Within hybrid DFT (HSE06), a two-dimensional crystal of SnSiSSe<sub>3</sub> (with the lattice vectors of SnGeSSe<sub>3</sub>) (remark: doubtful: this k-mesh is coarse for a metal) is found to have an electron affinity of 5.6 eV. A sheet of AlBN2 was studied in DFT (LDA), where its electron affinity equals 1.6 eV. Within DFT (r2SCAN), a two-dimensional crystal of ZrSn<sub>3</sub>S<sub>8</sub> (biaxial strain ε<sub>∥</sub> = -1.2%) is found to have an electron affinity of 5.8 eV. Within DFT (LDA), a two-dimensional crystal of GeSnSe<sub>4</sub> (biaxial strain ε<sub>∥</sub> = +1.6%) is found to have an electron affinity of 5.8 eV. Within DFT (PBE), a two-dimensional crystal of CrOBr is found to have an electron affinity of 4.6 eV. A two-dimensional crystal of PbFI (biaxial strain ε<sub>∥</sub> = +0.75%) was studied in DFT (PBEsol), where its electron affinity equals 4.3 eV. A sheet of ZnCl2 (+1% biaxial strain in its plane) was studied in r²SCAN+D3(BJ), where its electron affinity equals 2.9 eV. Within hybrid DFT (HSE06), a two-dimensional crystal of ZrSnS<sub>4</sub> is found to have an electron affinity of 6.0 eV. A sheet of WMoO6 was studied in DFT (LDA) (remark: doubtful), where its electron affinity equals 8.2 eV. Within DFT (LDA), a two-dimensional crystal of ZnGeBr<sub>6</sub> (with the lattice vectors of CdGeBr<sub>6</sub>) is found to have an electron affinity of 5.6 eV. Within DFT (r2SCAN), a two-dimensional crystal of Ti<sub>2</sub>S<sub>3</sub>Se (uniaxial strain ε<sub>xx</sub> = +2%, x ∥ shortest lattice vector) is found to have an electron affinity of 5.9 eV. Within DFT (PBEsol), a two-dimensional crystal of PbO (with the lattice vectors of SnO) is found to have an electron affinity of 1.8 eV. Within DFT (r2SCAN), a 2D form of In₆TeSSe₄ (+1.6% in-plane uniaxial strain perpendicular to the shortest lattice vector) (remark: doubtful) is found to have an electron affinity of 4.2 eV. A two-dimensional crystal of NaBiCl<sub>4</sub> was studied in PW91, where its electron affinity equals 4.8 eV. A two-dimensional crystal of MoO<sub>3</sub> (-0.5% in-plane uniaxial strain perpendicular to the shortest lattice vector) was studied in HSE03, where its electron affinity equals 6.6 eV. A two-dimensional crystal of TiSnTeSSe<sub>2</sub> (biaxial strain ε<sub>∥</sub> = +1%) was studied in rSCAN, where its electron affinity equals 5.7 eV. Within HSE06@PBE, a two-dimensional crystal of GeSb<sub>2</sub>Te<sub>4</sub> (remark: doubtful) is found to have an electron affinity of 4.1 eV. A two-dimensional crystal of W<sub>2</sub>SSe<sub>3</sub> was studied in DFT (PBEsol) (remark: doubtful), where its electron affinity equals 3.7 eV. A sheet of SnBiSbS4 was studied in DFT (r2SCAN) (remark: doubtful), where its electron affinity equals 5.1 eV. Within revPBE+SOC, a sheet of GeS (-1.5% uniaxial strain along a shortest lattice vector) is found to have an electron affinity of 3.3 eV. A two-dimensional crystal of GaGeTe was studied in HSE06+D3(BJ), where its electron affinity equals 4.0 eV. A two-dimensional crystal of CdPb<sub>3</sub>O<sub>4</sub> was studied in DFT (LDA) (remark: doubtful), where its electron affinity equals 2.9 eV. A sheet of Bi2InSbS6 was studied in PBEsol+D3 (remark: doubtful), where its electron affinity equals 4.9 eV. A two-dimensional crystal of ScInSe<sub>2</sub>Te was studied in DFT (PBEsol) (remark: doubtful), where its electron affinity equals 4.7 eV. Within DFT (r2SCAN), a two-dimensional crystal of HfSnS<sub>4</sub> is found to have an electron affinity of 6.2 eV. Within hybrid DFT (HSE06), a two-dimensional crystal of GeSe<sub>2</sub> (with the lattice vectors of HfSe<sub>2</sub>) is found to have an electron affinity of 5.7 eV. Within HSE06@PBE, a two-dimensional crystal of Bi<sub>3</sub>SbTe<sub>6</sub> (biaxial strain ε<sub>∥</sub> = +1.6%) is found to have an electron affinity of 4.5 eV. A two-dimensional crystal of MoSe<sub>2</sub> was studied in DFT (PBE), where its electron affinity equals 3.9 eV. A two-dimensional crystal of PtTe<sub>2</sub> was studied in DFT (r2SCAN), where its electron affinity equals 4.1 eV. Within DFT (PBE), a two-dimensional crystal of MoSTe (uniaxial strain of +2% parallel to the shortest primitive vector, no Poisson relaxation) (remark: doubtful) is found to have an electron affinity of 5.0 eV. Within SCAN, a two-dimensional crystal of InS is found to have an electron affinity of 3.7 eV. A two-dimensional crystal of Sn<sub>3</sub>MgO<sub>4</sub> was studied in RPBE+D3(BJ) (remark: doubtful), where its electron affinity equals 1.8 eV.